First-principles data

Within DFT (r2SCAN), Zn-site Co (Co_Zn) in wurtzite ZnO in P6_3mc, #186 (neutral, 3 unpaired electrons) is found to have an on-site IFC of Co (softest axis) of 10.9 eV/Å², a Co self-force constant in the principal direction of intermediate stiffness of 11.7 eV/Å² and an on-site spring constant k_max of cobalt in the direction of greatest stiffness of 11.7 eV/Å².

Within DFT (PBEsol), an interstitial Co atom (Co_i) in corundum (Al2O3) (charge +1, 2 unpaired electrons) is found to have an on-site IFC of Co (softest axis) of 14.5 eV/Å², a Co self-force constant in the principal direction of intermediate stiffness of 14.5 eV/Å² and an on-site spring constant k_max of cobalt in the direction of greatest stiffness of 23.9 eV/Å².